First-principles data

We ran rev-vdW-DF2 on gaseous ZnC6H15NO, the monomer of Zn4(dmae)4(Et)4 (from the crystal with space group P21/c, 4 formula units per primitive cell, an ordered model of a disordered crystal) and found that its total dipole moment is 3.84 D. We ran ωB97M-V without VV10//ωB97X-D3(BJ) on gaseous ZnH (name: zinc monohydride) and found that its total dipole moment is 0.55 D. We ran scalar-relativistic r²SCAN on a free pair of neutral beryllium and lutetium atoms (μ < 0 if Lu is δ−, lowest-energy electronic solution found) and found that its dipole at 0.45 Å internuclear separation is 0.85 D, its dipole at 0.5 Å internuclear separation is 1.10 D, its dipole at 0.6 Å internuclear separation is 1.71 D, its dipole at 0.7 Å internuclear separation is 2.36 D, its dipole at 0.8 Å internuclear separation is 2.90 D and its dipole at 0.9 Å internuclear separation is 3.30 D. When gaseous InMe(vinyl) (name: methyl(vinyl)indium) is calculated with ωB97M-V without VV10//ωB97X-D3(BJ), the total dipole moment is 0.08 D. When gaseous SbH2(NMe2) (name: (dimethylamido)dihydridoantimony) is calculated with ωB97M-V without VV10//ωB97X-D3(BJ), the total dipole moment is 0.48 D. When a free pair of neutral krypton and technetium atoms (μ < 0 if Tc is δ−, lowest-energy electronic solution found) is calculated with scalar-relativistic r²SCAN, the dipole at 0.7 Å internuclear separation is -1.82 D, the dipole at 0.8 Å internuclear separation is -1.64 D, the dipole at 0.9 Å internuclear separation is -0.55 D, the dipole at 1 Å internuclear separation is -1.35 D, the dipole at 1.1 Å internuclear separation is -0.59 D and the dipole at 1.2 Å internuclear separation is -0.42 D. We ran PBE0-D3(BJ) on gaseous V(OiPr)4 and found that its total dipole moment is 1.64 D, its HOMO level is -6.06 eV, its theoretical HOMO/LUMO gap, ΔEH-L is 4.58 eV, its vibrational zero-point energy is 1032.2 kJ/mol, its entropy at 298 K and standard pressure is 684 J/(mol K) and its ω of the strongest IR band (harmonic) is 1016 cm-1. When a free pair of neutral silicon and germanium atoms (μ < 0 if Ge is δ−, lowest-energy electronic solution found) is calculated with scalar-relativistic r²SCAN, the dipole at 0.2 Å internuclear separation is -0.11 D, the dipole at 0.25 Å internuclear separation is -0.26 D, the dipole at 0.3 Å internuclear separation is 0.26 D, the dipole at 0.35 Å internuclear separation is -3.80 D, the dipole at 0.4 Å internuclear separation is -1.38 D and the dipole at 0.45 Å internuclear separation is 0.91 D.